Formula & Space group & Case & Functional & Remark & Result \\
\hline
a Si vacancy near the interface of Si3N4 on Si(111) & - & 4.6 Å into the Si from interface 1, at a site bonded to 4 Si & DFT-HSE06 & one site in one model; one charge is only metastable; a nearby site is lower; a lower state of another sort isn't counted; not converged with the cell's size; this method missed its lab check & vertical (Franck–Condon) transition level from charge state -1 to -2, above E_V of Si 1.47 eV; E_relax after vertical transition (-1 → -2) 0.18 eV; vertical (Franck–Condon) transition level from charge state -2 to -1, above E_V of Si 0.94 eV; E_relax after vertical transition (-2 → -1) 0.35 eV; offset ΔQ of the potential energy minima in the configuration coordinate diagram, -1/-2 4.2 amu^½ Å \\
alpha-Al2O3 & R-3c, rhombohedral & Cd atom occupying an Al lattice site (CdAl), charge 0, spin 1/2, about C1 symmetry, nucleus: O with 3 Al at 1.81 to 1.93 Å and 1 Cd at 2.06 Å, 2.99 Å from the atom with the most spin & DFT-HSE06 & - & principal component of A(¹⁷O) with the smallest absolute value 5.71 MHz; ¹⁷O HFC principal value A_ii (second largest in magnitude) 5.75 MHz; oxygen-17 hyperfine interaction tensor eigenvalue farthest from zero -23.0 MHz; core-polarisation term of the isotropic ¹⁷O HFCC 7.75 MHz \\
SiMe3(NMe2) adsorbed on α-cristobalite SiO2(101) with 4.9 OCH3 per nm² & - & coverage 0.61 per nm², reacted: split into SiC3H9 (on O) and C3H9N (with CH3 from the surface, unbound), 1 Si-N bond opened & RPBE-D3//r2SCAN+rVV10 & not checked against measurements; other products may be lower & reactive adsorption energy relative to the gas-phase molecule (negative = exothermic) -1.63 eV \\
perovskite BaTiO3:Bi,Na (1 Bi_Ba + 1 Na_Ba per 8 f.u.) & - & lowest-energy configuration found, relaxed to zero stress, space group Cm & r2SCAN+rVV10 & not checked against measurements; functionals give different space groups & ⟨Ti–X⟩ bond length 1.935 angstrom; shortest Ti bond length 1.782 angstrom; effective coordination number of Ti 5; max. Ti displacement from ideal site 0.25 angstrom; max. O displacement from ideal site 0.10 angstrom \\